First-principles data

formula & space group & system & functional & remark & result & expt. \\
\hline
CaNiGeH & P4/nmm & - & AM05 & - & density of states within about 0.2 eV of the Fermi level 0.358 states/eV per atom & - \\
ordered PtCoGe$_{0.5}$Si$_{1.5}$ & Pm, monoclinic & -1.2% biaxial strain in the (001) plane & PBEsol & - & density of states within about 0.2 eV of the Fermi level 0.213 states/eV per atom; energy relative to the unstrained cell 4.224 meV/atom; mean in-plane stress, positive in tension -4.221 GPa & - \\
α-manganous sulfide & - & - & PBE+U & not the ground state & density of states within about 0.2 eV of the Fermi level 0.064 states/eV per atom; spin polarisation near the Fermi level 26.64 %; largest spin moment on one atom 4.427 μB & ordered moment = 5 μB (α, for Mn, 4.2 K) \\
SrRuO3 & Pm-3m & on the lattice of SrNbO3 & r²SCAN+rVV10 & - & density of states within about 0.2 eV of the Fermi level 0.261 states/eV per atom; spin polarisation near the Fermi level -46.14 %; largest spin moment on one atom 1.853 μB & unstrained SrRuO3 (perovskite, Pnma): ordered moment = 1.4 μB (for Ru, neutron diffraction) \\